We ran HSE06 ΔSCF on r2SCAN+rVV10 geometries on a surface Ge atom (bonded to 2 H and 2 Si; 0.1 Å above the adsorbate-free surface's top heavy atom) beside reacted F2 (split into 2 × F (on Si)) on Si0.5Ge0.5(100)-(2×1), with one H on each dimer atom (coverage 0.82 per nm²) (remark: one random arrangement of the alloy; a 3p hole stands in for the 3d one; other products may be lower) and found that its core-level Ge 3d5/2 binding energy (from the vacuum level of the adsorbate-free surface, calibrated to one measured line) is 34.05 eV and its core-level Ge 3d5/2 binding-energy shift (relative to the substrate's own line) is 0.36 eV.

When O2 as a molecular interstitial in an amorphous oxide with cation composition In:Zn = 1:1 (at a site beside a void where it rests at charge 0 as a triplet O2 molecule, with O bonded to In at 2.39 Å, and O bonded to In at 2.64 Å) is calculated with HSE06 hybrid DFT (remark: a learned potential made the glass; not checked against measurements, and a related check on crystals missed; one site in one model), the effective correlation energy U is 0.23 eV.

We ran ωB97M-V/SMD//B3LYP-D4 on the Hf(OH)3-NHHf(OH)3 + HF/H3O⁺ reaction (aq, Hf–N cleavage, cluster model of oxidized Hf nitride surface) (via initial addition of the incoming ligand to the metal, 1 M etchant as a preformed complex, 3 added explicit waters) (remark: this method missed its lab check; no saddle was found, so a constrained structure stands in for it; includes the metal's uptake of water; the metal may hold too few waters; forms with a further bridge, which can be much lower, were left out) and found that its electronic energy of the second transition state relative to the separated reactants (Hf-N breaks) is -264.1 kJ/mol.

We ran r2SCAN-D4//rev-vdW-DF2 on bulk solid W(C6H6)2 (molecular crystal, space group Pa-3, 4 formula units per primitive cell, hypothetical packing copied from the Cr analogue) (remark: the same calculation in rev-vdW-DF2 missed its lab check on differences between like compounds; the crystal wasn't fully relaxed) and found that its static sublimation energy (no vibrations) is 92.9 kJ/mol, its sublimation enthalpy at 298 K is 87.9 kJ/mol and its D4 dispersion part of the static sublimation energy is 59.7 kJ/mol.

When NH2NH adsorbed on the Ru(0001) surface at an ethylbenzene precoverage of 1.3 nm⁻² (1.59 nm² cell, PhEt: ethylbenzene) is calculated with r2SCAN+rVV10//rev-vdW-DF2 (remark: the same calculation in rev-vdW-DF2 missed its lab check on clean surfaces), the formation energy (against NH3(g) and H2(g)) is 0.42 eV.

We ran PW6B95-D3(BJ)//ωB97X-D3(BJ) on the association complex formed by SiH2Cl2 and AlH3 in the gas phase before they exchange ligands to yield SiH3Cl and AlH2Cl (singlet spin state) (remark: not checked against measurements) and found that its enthalpy at 298 K relative to the separated reactants is -36.4 kJ/mol.

When a free pair of neutral lithium and argon atoms (lowest state identified, atoms colliding head-on, vs. initial relative kinetic energy) is calculated with scalar-relativistic LDA (remark: not checked against measurements), the distance of closest approach (at 1 eV) is 1.757 Å, the distance of closest approach (at 3 eV) is 1.510 Å, the distance of closest approach (at 10 eV) is 1.228 Å, the distance of closest approach (at 30 eV) is 0.949 Å, the distance of closest approach (at 100 eV) is 0.620 Å and the distance of closest approach (at 300 eV) is 0.4116 Å.

We ran binary-encounter-Bethe (BEB) theory on Hartree-Fock orbitals with an ωB97M-V threshold on gaseous HfCp(OH)2 (name: (cyclopentadienyl)dihydroxohafnium) (remark: not checked against measurements; Hartree-Fock's electronic state may differ from DFT's) and found that its total electron-impact ionization cross section at 50 eV is 17.7 Å², its total electron-impact ionization cross section at 70 eV is 18.8 Å², its total electron-impact ionization cross section at 100 eV is 18.4 Å², its total electron-impact ionization cross section at 200 eV is 14.8 Å², its total electron-impact ionization cross section at 500 eV is 8.82 Å² and its total electron-impact ionization cross section at 1000 eV is 5.38 Å².

When the phosphorus–phosphorus complex (P_Si–P_Si) in β-trisilicon tetranitride (P63/m, hexagonal) (charge +1, spin 1/2, about C1 symmetry, nucleus: Si with 4 N at 1.72 to 1.73 Å, 2.89 Å from the atom with the most spin) is calculated with HSE06 hybrid DFT (remark: this charge is never the stable one), the net spin on the atom (in its Voronoi cell) is 0.031 electrons, the net s spin on the atom (in its PAW sphere) is 0.008 electrons, the net p spin on the atom (in its PAW sphere) is 0.013 electrons and the net d spin on the atom (in its PAW sphere) is 0.005 electrons.

When gaseous WF3 (name: tungsten trifluoride) is calculated with binary-encounter-Bethe (BEB) theory on Hartree-Fock orbitals with an ωB97M-V threshold (remark: not checked against measurements; Hartree-Fock's electronic state may differ from DFT's; a ground state's spin is unsure), the total electron-impact ionization cross section at 10 eV is 0.171 Å², the total electron-impact ionization cross section at 12 eV is 0.552 Å², the total electron-impact ionization cross section at 15 eV is 1.05 Å², the total electron-impact ionization cross section at 20 eV is 1.98 Å², the total electron-impact ionization cross section at 30 eV is 4.17 Å² and the total electron-impact ionization cross section at 50 eV is 6.29 Å².

When an O atom (bonded to 1 In and 2 Ga at 1.79 to 2.08 Å) in InGaZnO4 (amorphous, low density, 4.75 g/cm³) (melt-quench model no. 7, without defects) is calculated with HSE06 on r2SCAN geometries (remark: such values missed their lab check; a learned potential made the glass), the quadrupole coupling C_Q of ¹⁷O is 4.76 MHz.

When the gas-phase ion-pair formation e⁻ + mmp → Me2CO⁺ + CH2OMe⁻ (rearranged) + e⁻ (parent molecule: 1-methoxy-2-methyl-2-propoxyl radical) is calculated with PBE0-D3(BJ)//ωB97X-D3(BJ) (remark: not checked against measurements), the thermochemical threshold energy at 0 K is 7.75 eV.

We ran r2SCAN meta-GGA on an O atom (bonded to 2 Ga and 2 Zn; 3.57 Å from the defect) at an O vacancy holding two H (charge 0; as two H on metals; the missing O was bonded to 2 In, 1 Ga and 1 Zn; nearest metals In at 2.1 Å, In at 2.1 Å, Ga at 2.3 Å, Zn at 2.8 Å and Ga at 3.3 Å) in amorphous indium gallium zinc oxide with an atomic ratio of In:Ga:Zn = 3:1:2 (remark: such values missed their lab check; a learned potential made the glass; includes a lasting rearrangement of the glass) and found that its quadrupole coupling C_Q of ¹⁷O is -3.57 MHz and its field-gradient asymmetry η is 0.61.

We ran rev-vdW-DF2 on an ordered monolayer of the carboxylic acid C9H18O2 (R-COOH → RCOO* + ½ H2, R = octyl) on clean TiN(100) surface (surface density 3.2 molecules per nm², 2 in each cell) (remark: this kind of calculation missed its lab check) and found that its monolayer thickness (from the uncoated surface's top atom to the molecules', not counting H) is 8.9 Å.

When a free pair of neutral molybdenum and iodine atoms (lowest-energy electronic solution found, interaction potential in units of the bare nucleus–nucleus Coulomb energy) is calculated with scalar-relativistic r2SCAN (remark: not checked against measurements), the screening function (0.35 Å apart) is 0.0936, the screening function (0.4 Å apart) is 0.0736, the screening function (0.45 Å apart) is 0.0596, the screening function (0.5 Å apart) is 0.0493, the screening function (0.6 Å apart) is 0.0340 and the screening function (0.7 Å apart) is 0.0230.

We ran r2SCAN+rVV10 on SOCl2 adsorbed on hydroxylated monoclinic HfO2(-111) with 2.3 × 10¹⁴ terminal and 2.3 × 10¹⁴ bridging OH per cm² (molecularly adsorbed at 0.76 per nm²) (remark: partly dissociated, with a bond stretched by over 18%; at best metastable, as a reacted form is lower in r2SCAN+rVV10) and found that its net Bader charge on the adsorbate is -0.14 e and its vacuum level shift on adsorption is 0.55 eV.

When monoclinic P21/c ZrO2 (epitaxially strained to the (001) plane of the polar phase at -3% biaxial strain, in its own lowest-energy orientation) is calculated with r2SCAN+rVV10, the monoclinic angle is 97.5 degrees, the volume per cation site is 33.63 Å³ and the mean in-plane stress (positive if tensile) is -14.3 GPa.

We ran DFT (PBEsol) on a fluorine interstitial (F_i) in Si2N2O (disilicon dinitride oxide) (Cmc21, orthorhombic) (in the lowest-lying minimum on its diffusion path) (remark: not checked against measurements) and found that its relaxation volume (charge -1, Fermi level at the valence band top) is 7.8 Å³ and its relaxation volume (charge -1, Fermi level at the conduction band bottom) is -2.6 Å³.

We ran ωB97M-V//ωB97X-D3(BJ) on cleavage of the HfCl2(NH2)–NH2 bond in gas-phase HfCl2(NH2)2 (remark: not checked against measurements) and found that its bond dissociation energy at 0 K is 4.63 eV.

We ran RPBE ΔSCF on r2SCAN+rVV10 geometries on a surface Mo atom (bonded to O and 10 Mo, and to O and C of the adsorbate; 1.2 Å below the adsorbate-free surface's top heavy atom; one of 2 alike) beside intact adsorbed RuCpEt(CO)2 on Mo(110) surface with a 1/2 ML (2×1) oxygen overlayer in threefold sites (coverage 0.89 × 10¹⁴ cm⁻²) (remark: its lab check passed, but had no case like this) and found that its core-level Mo 3d5/2 binding energy (from the Fermi level, calibrated to one measured line) is 228.14 eV and its core-level Mo 3d5/2 binding-energy shift (relative to the substrate's own line) is 0.24 eV.

We ran scalar-relativistic CCSD(T) on an isolated pair of neutral Fe and Ni atoms (lowest electronic state found, head-on collision, by centre-of-mass energy) (remark: not checked against measurements) and found that its distance of closest approach (at 10 eV) is 1.369 Å, its distance of closest approach (at 30 eV) is 1.158 Å, its distance of closest approach (at 100 eV) is 0.923 Å, its distance of closest approach (at 300 eV) is 0.715 Å and its distance of closest approach (at 3000 eV) is 0.3695 Å.

We ran r2SCAN meta-GGA on ordered Y-for-Al substitution (1 per 4 Al sites) in AlN (aluminium nitride) (P63mc, hexagonal) (B4 parent lattice, cell formula Al3YN4, cell symmetry P3m1, total charge 0, complete (0001) planes of Y, [0001] tensile test under uniaxial stress conditions) and found that its volume change (at 15% tensile strain) is 10.6 %, its volume change (at 16.2% tensile strain) is 12.0 % and its volume change (at 17.5% tensile strain) is 13.8 %.

We ran r2SCAN-D4//ωB97X-D3(BJ) on gaseous CF2Br2 (name: dibromodifluoromethane) (remark: not checked against measurements) and found that its adiabatic electron affinity is 1.47 eV and its anion vertical detachment energy is 2.97 eV.

We ran r2SCAN-D4//ωB97X-D3(BJ) on the Ru(CO)4 + H⁻ channel of DEA to gaseous RuH(CO)4 (remark: not checked against measurements) and found that its thermochemical threshold energy at 0 K is 1.68 eV.

When one impact of a neutral 15 eV Ar atom on uncovered Cu(111) substrate (incident along the normal, on a line that passes 0.71 Å from Cu at the top and 1.90 Å from Cu at the top, slab at 0 K) is calculated with r2SCAN molecular dynamics (remark: one trajectory, not a mean), the greatest depth of the Ar (below the host's highest atom, negative above it) is -1.10 Å, the closest approach of the projectile to any Cu atom is 1.56 Å and the greatest recoil energy of any of the slab's Cu atoms is 7.24 eV.

We ran r2SCAN meta-GGA on one extra H2O molecule (intact or dissociated into two OH groups) in amorphous In-Ga-Zn-O (In:Ga:Zn = 4:1:1) (remark: a learned potential made the glass; not checked against measurements, and a related check on crystals missed) and found that its standard deviation over sites beside voids of the energy as two hydroxyls less that as the whole molecule is 0.30 eV.

When a substitutional ruthenium impurity at the germanium site (Ru_Ge) in GeSi3 (P-4m2, tetragonal) (ordered alloy) is calculated with HSE06 hybrid DFT (remark: a further charge may be stable; this method missed its lab check), the only stable charge is 0.00 e.

When tetrakis(dimethylamido)titanium adsorbed on a-Al2O3 with a surface OH coverage of 7.2 per nm² (1.11 nm² supercell) is calculated with r2SCAN+rVV10 (remark: not checked against measurements; one patch of a glass that a learned potential made; the slab has a lower form), the molecular adsorption energy (negative if bound) is -1.61 eV.

We ran r2SCAN+rVV10 on layered perovskite Sr3Ti2O7 (Ruddlesden-Popper type) with Ba occupying 1 of the Sr sites in every 2 formula units (stress-free, space group Cmmm) (remark: not checked against measurements) and found that its largest displacement of O from its ideal site is 0.06 Å.

We ran CCSD(T)//ωB97X-D3(BJ) on the gas-phase dissociative electron attachment e⁻ + AlI → Al⁻ + I (remark: not checked against measurements) and found that its thermochemical threshold energy at 0 K is 3.19 eV.

We ran PBEsol + transition-state theory with r2SCAN vibrations on Al3Zr (zirconium trialuminide) (I4/mmm, tetragonal) (tI16 (D0_23) structure, exact stoichiometry) (remark: the same calculation in r2SCAN missed its lab check on diffusion in compounds; a lower path may exist) and found that its Arrhenius activation energy at 300 °C of the net-transport (not tracer) diffusivity of whole formula units (in the basal plane) is 4.31 eV, its log10 of the net-transport (not tracer) diffusivity of whole formula units in cm²/s at 100 °C (in the basal plane) is -58.6, its log10 of the net-transport (not tracer) diffusivity of whole formula units in cm²/s at 300 °C (in the basal plane) is -38.3 and its log10 of the net-transport (not tracer) diffusivity of whole formula units in cm²/s at 400 °C (in the basal plane) is -32.7.

When polar orthorhombic (Pca21) Hf0.5Zr0.5O2 with Ti on 6.25% of the cation sites (epitaxial constraint: polar phase (001), biaxial strain +2%, orientation of lowest energy for this phase, 1 SQS, Hf15Zr15Ti2O64) is calculated with HSE06 on r2SCAN+rVV10 geometries (remark: not checked against measurements), the highest filled level relative to the polar Pca21 film's (aligned at the anions) is -0.01 eV and the lowest empty level relative to the polar Pca21 film's (aligned at the anions) is 0.01 eV.